| Crystal | Symmetry | Method | Remark | E_f [eV per atom] |
|---|---|---|---|---|
| lead hafnium selenide Pb2HfSe4 | I4/mmm, No. 139 | LDA | doubtful: it includes the strain energy of another functional's geometry | -0.6 |